{"formula": "BNO4", "sg": "P21/c", "xc": "r2SCAN+rVV10", "volume [Å³ per atom]": 11.8}
{"formula": "CaSc2O3", "sg": "P-3m1", "xc": "r2SCAN", "volume [Å³ per atom]": 11.8}